Computed values

Crystal, Case, Theory, Remark, Transition level above valence band of In0.5Ga0.5As (0/-1) [eV], Transition level above valence band of In0.5Ga0.5As (0/-2) [eV], Transition level above valence band of In0.5Ga0.5As (-1/-2) [eV]
As_Ga substitutional defect near the Al2O3/In0.5Ga0.5As(001) interface (cation-terminated In0.5Ga0.5As face), "interface 1 (cation-terminated upper (001) face of In0.5Ga0.5As under Al2O3), 0.6 Å into In0.5Ga0.5As", HISS, one site in one model; one charge is only metastable; the same calculation in HSE06 missed its lab check, 1.81, 1.86, 1.92